Ca6W2N6O (R-3, no. 148), at 3 gigapascals; DFT-r2SCAN; lowest photon energy hν with α ≥ 10 μm⁻¹: 1.988 eV; reflectance (589 nm): 26.37 %; index of refraction at 589 nm: 2.961; Im(ñ) at 589 nm: 0.630; index of refraction at 193 nm: 1.877; Im(ñ) at 193 nm: 1.449
Zn3S2Se (P63mc, no. 186), at 2 gigapascals; GW (G0W0@r2SCAN); lowest photon energy hν with α ≥ 10 μm⁻¹: 4.666 eV; reflectance (589 nm): 16.80 %; index of refraction at 589 nm: 2.389; Im(ñ) at 589 nm: 0.000; index of refraction at 193 nm: 3.077; Im(ñ) at 193 nm: 1.411
BaZn2Si2O7 (Cmcm, no. 63); DFT-r2SCAN; lowest photon energy hν with α ≥ 10 μm⁻¹: 5.793 eV; reflectance (589 nm): 6.930 %; index of refraction at 589 nm: 1.715; Im(ñ) at 589 nm: 0.000; index of refraction at 193 nm: 1.935; Im(ñ) at 193 nm: 0.249
Li2ZnSiS2Te2 (C2); DFT-PBEsol; lowest photon energy hν with α ≥ 10 μm⁻¹: 2.648 eV; reflectance (589 nm): 26.29 %; index of refraction at 589 nm: 3.100; Im(ñ) at 589 nm: 0.112; index of refraction at 193 nm: 2.195; Im(ñ) at 193 nm: 2.123
VCoNiSi3 (R3m, no. 160), uniaxially strained by +0.75% along [1-100]; DFT-r2SCAN; lowest photon energy hν with α ≥ 10 μm⁻¹: 1.230 eV; reflectance (589 nm): 50.27 %; index of refraction at 589 nm: 4.700; Im(ñ) at 589 nm: 2.304; index of refraction at 193 nm: 1.787; Im(ñ) at 193 nm: 2.591
FrRbK2Cl4 (P2/m, no. 10); DFT-HSE06; lowest photon energy hν with α ≥ 10 μm⁻¹: 6.976 eV; reflectance (589 nm): 4.707 %; index of refraction at 589 nm: 1.554; Im(ñ) at 589 nm: 0.000; index of refraction at 193 nm: 1.811; Im(ñ) at 193 nm: 0.089
Mg2Ge3ZnO6 (Pm, no. 6); r2SCAN+rVV10; lowest photon energy hν with α ≥ 10 μm⁻¹: 2.192 eV; reflectance (589 nm): 23.04 %; index of refraction at 589 nm: 2.816; Im(ñ) at 589 nm: 0.272; index of refraction at 193 nm: 2.208; Im(ñ) at 193 nm: 1.267
InGa6P4Sb3 (Cm, no. 8), uniaxially strained by +1.5% along [010]; r2SCANh; lowest photon energy hν with α ≥ 10 μm⁻¹: 2.302 eV; reflectance (589 nm): 34.92 %; index of refraction at 589 nm: 3.858; Im(ñ) at 589 nm: 0.339; index of refraction at 193 nm: 1.388; Im(ñ) at 193 nm: 2.844
Pb5SnS3Te3 (P3m1, no. 156); DFT-PBEsol; lowest photon energy hν with α ≥ 10 μm⁻¹: 1.130 eV; reflectance (589 nm): 65.19 %; index of refraction at 589 nm: 5.566; Im(ñ) at 589 nm: 4.566; index of refraction at 193 nm: 1.276; Im(ñ) at 193 nm: 1.688
2H delafossite YCuO2; DFT-HSE06; lowest photon energy hν with α ≥ 10 μm⁻¹: 4.168 eV; reflectance (589 nm): 11.22 %; index of refraction at 589 nm: 2.007; Im(ñ) at 589 nm: 0.000; index of refraction at 193 nm: 1.642
BaCdO2 (P4/nmm, no. 129); DFT-HSE06; lowest photon energy hν with α ≥ 10 μm⁻¹: 3.865 eV; reflectance (589 nm): 12.33 %; index of refraction at 589 nm: 2.083; Im(ñ) at 589 nm: 0.000; index of refraction at 193 nm: 2.333; Im(ñ) at 193 nm: 0.720
alpha-nitrogen dioxide; HSE06+D3(BJ); lowest photon energy hν with α ≥ 10 μm⁻¹: 5.492 eV; reflectance (589 nm): 8.303 %; index of refraction at 589 nm: 1.810; Im(ñ) at 589 nm: 0.000; index of refraction at 193 nm: 2.004; Im(ñ) at 193 nm: 0.900
Tl4CdHgSi2Se8 (P-42m, no. 111), in the unit cell of Tl4CdHgSi2Te8; GW (G0W0@r2SCAN); lowest photon energy hν with α ≥ 10 μm⁻¹: 2.425 eV; reflectance (589 nm): 25.54 %; index of refraction at 589 nm: 3.039; index of refraction at 193 nm: 1.768; Im(ñ) at 193 nm: 1.552
B6NP5 (Pmm2), +3% biaxial strain in the (001) plane, other dimensions held; DD-RSH-CAM; lowest photon energy hν with α ≥ 10 μm⁻¹: 4.092 eV; reflectance (589 nm): 25.03 %; index of refraction at 589 nm: 3.002; Im(ñ) at 589 nm: 0.023; index of refraction at 193 nm: 4.493; Im(ñ) at 193 nm: 2.264
Li4CdN2 (C2/m, no. 12), -2.4% (0001) biaxial strain; DFT-r2SCAN; lowest photon energy hν with α ≥ 10 μm⁻¹: 2.184 eV; reflectance (589 nm): 29.61 %; index of refraction at 589 nm: 3.352; index of refraction at 193 nm: 1.412; Im(ñ) at 193 nm: 1.180
tetragonal bismuth ferrite; DFT-HSE06; lowest photon energy hν with α ≥ 10 μm⁻¹: 3.889 eV; reflectance (589 nm): 18.19 %; index of refraction at 589 nm: 2.487; Im(ñ) at 589 nm: 0.000; index of refraction at 193 nm: 2.600; Im(ñ) at 193 nm: 1.415; vs lab value: BiFeO3 (R3c): refractive index = 2.91 (at 1550 nm, 298 K, polycrystalline film, graded-index model, spectroscopic ellipsometry)
Cd2Zn3S4Te (R3m, no. 160); DFT-HSE06; lowest photon energy hν with α ≥ 10 μm⁻¹: 3.345 eV; reflectance (589 nm): 19.12 %; index of refraction at 589 nm: 2.553; Im(ñ) at 589 nm: 0.042; index of refraction at 193 nm: 2.575; Im(ñ) at 193 nm: 1.860
LiAgCrO4 (I-4, no. 82); WC; lowest photon energy hν with α ≥ 10 μm⁻¹: 2.151 eV; reflectance (589 nm): 24.80 %; index of refraction at 589 nm: 2.931; Im(ñ) at 589 nm: 0.370; index of refraction at 193 nm: 2.041; Im(ñ) at 193 nm: 0.892
Cs2SnH5F (I4mm, no. 107); DFT-HSE06; lowest photon energy hν with α ≥ 10 μm⁻¹: 5.414 eV; reflectance (589 nm): 7.048 %; index of refraction at 589 nm: 1.723; Im(ñ) at 589 nm: 0.000; index of refraction at 193 nm: 2.120; Im(ñ) at 193 nm: 0.475
Sr2FeAsO6 (I4/m, no. 87), AFM stacking of FM (101) layers; DFT-PBEsol; lowest photon energy hν with α ≥ 10 μm⁻¹: 1.725 eV; reflectance (589 nm): 31.36 %; index of refraction at 589 nm: 2.847; Im(ñ) at 589 nm: 1.338; index of refraction at 193 nm: 2.086; Im(ñ) at 193 nm: 0.291
BaAlInPo4 (P422, no. 89); DFT-PBEsol; lowest photon energy hν with α ≥ 10 μm⁻¹: 1.332 eV; reflectance (589 nm): 40.21 %; index of refraction at 589 nm: 3.482; Im(ñ) at 589 nm: 1.791; index of refraction at 193 nm: 0.984; Im(ñ) at 193 nm: 2.062
AuAlTiSe4 (I-4, no. 82); CAM-B3LYP; lowest photon energy hν with α ≥ 10 μm⁻¹: 4.820 eV; reflectance (589 nm): 17.93 %; index of refraction at 589 nm: 2.469; Im(ñ) at 589 nm: 0.000; index of refraction at 193 nm: 2.391; Im(ñ) at 193 nm: 1.729
ZrS2 (P63/mmc); MS-PBEl; lowest photon energy hν with α ≥ 10 μm⁻¹: 1.454 eV; reflectance (589 nm): 29.43 %; index of refraction at 589 nm: 3.032; Im(ñ) at 589 nm: 0.963; index of refraction at 193 nm: 2.117; Im(ñ) at 193 nm: 1.919; vs lab value: ZrS2 (P-3m1): refractive index = 1.74 (along c)
InAl2As3 (Cc); mBJ; lowest photon energy hν with α ≥ 10 μm⁻¹: 2.854 eV; reflectance (589 nm): 29.68 %; index of refraction at 589 nm: 3.394; Im(ñ) at 589 nm: 0.022; index of refraction at 193 nm: 1.418; Im(ñ) at 193 nm: 2.599
Mg2PbZnTe4 (Pm, no. 6), uniaxially strained by +0.5% along [100]; GW (G0W0@PBEsol); lowest photon energy hν with α ≥ 10 μm⁻¹: 2.543 eV; reflectance (589 nm): 27.02 %; index of refraction at 589 nm: 3.165; Im(ñ) at 589 nm: 0.006; index of refraction at 193 nm: 1.727; Im(ñ) at 193 nm: 2.154
Lu2ScAgO6 (P-1, no. 2); DFT-HSE06; lowest photon energy hν with α ≥ 10 μm⁻¹: 2.908 eV; reflectance (589 nm): 18.21 %; index of refraction at 589 nm: 2.489; Im(ñ) at 589 nm: 0.000; index of refraction at 193 nm: 2.093; Im(ñ) at 193 nm: 0.487
beta-molybdenum disilicide (P6222, no. 180), uniaxially strained by -1% along [11-20]; DFT-PBEsol; lowest photon energy hν with α ≥ 10 μm⁻¹: 1.222 eV; reflectance (589 nm): 55.45 %; index of refraction at 589 nm: 5.098; Im(ñ) at 589 nm: 2.930; index of refraction at 193 nm: 2.158; Im(ñ) at 193 nm: 3.681; vs lab value: unstrained MoSi2 (C11b, I4/mmm): refractive index = 4.744 (single crystal, at 619.9 nm, in the basal plane, ellipsometry)
InS (P41212); DFT-r2SCAN; lowest photon energy hν with α ≥ 10 μm⁻¹: 2.564 eV; reflectance (589 nm): 22.24 %; index of refraction at 589 nm: 2.785; Im(ñ) at 589 nm: 0.000; index of refraction at 193 nm: 1.558; Im(ñ) at 193 nm: 1.627
Tl4CdHgS4 (P2/m, no. 10), in the unit cell of Tl4CdHgSe4; DFT-PBEsol; lowest photon energy hν with α ≥ 10 μm⁻¹: 1.865 eV; reflectance (589 nm): 37.67 %; index of refraction at 589 nm: 4.022; Im(ñ) at 589 nm: 0.768; index of refraction at 193 nm: 1.162; Im(ñ) at 193 nm: 1.778
BaZrPbO5 (C2/c, no. 15); N12-SX; lowest photon energy hν with α ≥ 10 μm⁻¹: 3.601 eV; reflectance (589 nm): 13.06 %; index of refraction at 589 nm: 2.132; Im(ñ) at 589 nm: 0.000; index of refraction at 193 nm: 2.364; Im(ñ) at 193 nm: 0.294
SnSe (I4/mmm), on the lattice of PbSe; DFT-HSE06; lowest photon energy hν with α ≥ 10 μm⁻¹: 1.434 eV; reflectance (589 nm): 52.97 %; index of refraction at 589 nm: 5.671; Im(ñ) at 589 nm: 1.931; index of refraction at 193 nm: 0.995; Im(ñ) at 193 nm: 1.301; vs lab value: unstrained SnSe (Pnma): refractive index = 3.595 (long-wavelength limit, n infinity)
Rb2NaCoH6 (P-3m1, no. 164); DFT-HSE06; lowest photon energy hν with α ≥ 10 μm⁻¹: 5.061 eV; reflectance (589 nm): 6.525 %; index of refraction at 589 nm: 1.686; Im(ñ) at 589 nm: 0.000; index of refraction at 193 nm: 1.561; Im(ñ) at 193 nm: 0.693